lutetium pyrogermanate (Lu2Ge2O7) (C2/m), (110) face, 10.7 Å film | r2SCAN meta-GGA | surface energy γ 1.06 J/m2
PdPt4Fe5 (P2/m), (110) face, 9.2 Å film | GGA-PBEsol | ⟨dNN⟩ 2.563 Å | distance between the top and bottom atomic planes of the slab 8.559 Å | minimum nearest-neighbour distance 2.479 Å
Cd4OSe2S (Pc) | WC (remark: doubtful: it includes the strain energy of another functional's geometry) | energy relative to the composition-weighted average of Cd4OS3 and Cd4OSe3 in their Pmn21 forms -0.725 meV atom⁻¹
open-framework Si (Si24) (Cmcm), Be substituting for Si (site 2 of 3), 1.67% Be | EV93 | computed width of the largest electronic gap close to EF 0.347 eV | computed HOMO-LUMO gap 0.000 eV [expt.: undoped Si (open-framework Si24, Cmcm): band gap 1.3 eV (quasidirect)]